First-principles data

Calculations on a neutral iron vacancy defect (VFe) in CaFeO(AsO4) in No. 19 with r²SCAN+U yield a change of the net moment by a vacancy of 2 μB.

With r2SCAN meta-GGA, we obtain for BiGaTeO6 in No. 163 a bulk modulus of 151 GPa.

Calculations on AlSbO3 in No. 160 with r²SCAN+rVV10 yield a formation energy of -2.31 eV per atom.

Calculations on DyAg7Al5 in No. 44 with r2SCAN meta-GGA yield a shear modulus of 43 GPa and a Young's modulus of 113 GPa.

Calculations on the (001) surface plane of matlockite-type SrClF with band alignment in G0W0 (on r²SCAN's bands) yield an ionisation energy by G0W0 at the most stable face of 10.12 eV and an electron affinity by G0W0 at the most stable face of 0.87 eV.

With DFT (PBEsol), we obtain for AlB2-type ZrB2 a formation energy of -1.08 eV per atom. Experimentally, it has a formation enthalpy of -326.6 kJ/mol, or -1.128 eV/atom (hexagonal, 298 K).

With HSE06 hybrid DFT, we obtain for Cs2Ti4O9 in No. 12 a net magnetic moment of 0.00 μB per atom.

With r²SCAN+rVV10, we obtain for the (10-11) surface of In2(CN2)3 in R-3c a surface energy of 0.80 J/m².

Calculations on the (10-1) surface plane of Sc6S5 in No. 12 with r²SCAN+rVV10 yield a work function of 2.86 eV.

With r²SCAN+rVV10, we obtain for the (021) surface plane of TiMoTc in No. 63 a work function of 3.70 eV.

With r2SCAN meta-GGA, we obtain for TiW2O8 in No. 12 (remark: relaxed again to a c axis 6% longer than its try's; without LO-TO splitting) a highest zone-center phonon frequency of 1035 cm⁻¹.

Calculations on Zn2GaO2N in No. 36 with derived from HSE06, and from the study of doping limits (r²SCAN, against HSE06's band edges) yield a span between the two doping limits of 1.07 eV.